Simulation summary

Q: What does PBEsol give for the (10-10) surface plane of AlNbTi (P63/mmc) (7.9-Å-thick slab)?
A: The workfunction is 4.02 eV.

Task: estimate the PBEsol result for the (110) surface plane of Sc6As2S (C2/m) (7.0-Å-thick slab).
Answer: workfunction 3.44 eV

Task: estimate the HSE06 result for a (10-11) film of W3Te4 (about 14 Å thick, with S for the outermost Te).
Answer: workfunction 5.04 eV

Task: estimate the PBEsol result for the (11-20) surface plane of Ti2CAs (R-3m) (7.9-Å-thick slab).
Answer: workfunction 4.29 eV

Q: What does HISS give for a (100)-oriented film of PtTi2 (thickness ~8 Å, Rh replacing the outermost Pt atoms)?
A: The workfunction is 3.53 eV.

Q: What does HSE06 give for the (001) surface plane of Ag2Pd (I4/mmm) (17.8-Å-thick slab)?
A: The workfunction is 4.22 eV.

Task: estimate the PBEsol result for a (110)-oriented film of BiAuPd2 (slab thickness of about 9 Å).
Answer: workfunction 4.67 eV

Task: estimate the r²SCAN+rVV10 result for As substituting for Te (site 1 of 3) in a sheet of W2SeTe3 (1 in 18) (remark: doubtful).
Answer: workfunction 4.86 eV

Q: What does r²SCAN+D3(BJ) give for the (100) surface plane of RhIrW2 (I4/mmm) (9.7-Å-thick slab)?
A: The workfunction is 4.65 eV.

Task: estimate the HSEsol result for the (101) surface of Ti2Ni (I4/mcm) (13.2 Å film).
Answer: workfunction 3.78 eV

Task: estimate the r²SCAN+SOC result for the (110) surface plane of WTiN (I41md) (8.9-Å-thick slab).
Answer: workfunction 3.57 eV

Task: estimate the LDA result for the (110) surface plane of Ni3RhSi2 (Pmc21) (9.6-Å-thick slab).
Answer: workfunction 4.92 eV